r²SCAN+D4 gives In substituting for Al in AuAl (P-6m2) (8.33% In) a density of states within about 0.4 eV of the Fermi level of 0.256 states/eV per atom.
PBEsol predicts that a (110) slab of ScCoPdAl (F4̄3m, No. 216) (t_film = 6.5 Å) has a net magnetic moment of 0.01 μB/atom.
MS1 gives Sr on the Ba site (SrBa) in BaCaPtAl (R3m, No. 160) (1/7 substitution) a density of states within about 0.4 eV of the Fermi level of 0.856 states/eV per atom.
SevenNet-0 (machine-learned potential) gives BaY₂O₂ (I4/mmm, No. 139) (remark: doubtful: it relaxed to a cell whose proportions differ from the given one's by over 8%) a bulk modulus of 41 GPa.
MACE-MPA-0 (machine-learned potential) predicts that BaScAuS₃ (P2₁/m, No. 11) has a volume of 23.8 Å³/atom.
HISS+SOC predicts that a freestanding sheet of UO₂F₂ (R3̄m, No. 166) (thickness of 3 layers) has a calculated smallest direct gap of 5.962 eV.
r2SCAN gives Pd₂AuBi (Fm3̄m, No. 225) a density of states within about 0.2 eV of the Fermi level of 0.334 states/eV per atom and a mean Fermi velocity of 8.686 10⁵ m/s.
r²SCAN+D3(BJ) gives BiSbTe₃ (R3m, No. 160) a volume of 33.8 Å³/atom.
r2SCAN gives a neutral S-on-Te antisite (site 1 of 3) in Cd5SSeTe3 (Cm) (30-atom cell, from the pure elements) a formation energy of -0.44 eV.
r2SCAN predicts that a (001) slab of IrBiP (P2₁/c, No. 14) (t_film = 8.8 Å) has a mean distance to the nearest neighbour of 2.411 Å, a distance between the film's outermost nuclei of 7.559 Å and a shortest distance between two atoms of 2.225 Å.
HSE06 gives a (001) slab of Pt₂Pd₂Ni₅ (C2/m, No. 12) (t_film = 11.0 Å) a calculated band gap of 0.00 eV.
rev-vdW-DF2 gives a (100) film of SrAg2GaS4 (about 10 Å thick (on the ordered crystal's own axes)) a calculated band gap of 0.00 eV.
SOGGA gives a film, in (010) orientation, of MoCr (film thickness ~11 Å, {110}-oriented with respect to the parent cubic axes, V in place of the outermost Cr) a density of states within about 0.2 eV of the Fermi level of 0.869 states/eV per atom.
PBEsol predicts that a (110) slab of CoNi₄Cu₅ (C2/m, No. 12) (t_film = 10.1 Å) has a density of states within about 0.2 eV of the Fermi level of 1.072 states/eV per atom, a spin polarisation near the Fermi level of -61.54 % and a largest spin moment on one atom of 1.795 μB.
HSE12 gives ZrHf₂S (Cmcm, No. 63) a calculated band gap of 0.00 eV.
HSE06 gives a (100) slab of Hf₂B₃ (Cmcm, No. 63) (t_film = 5.2 Å) a calculated band gap of 0.00 eV.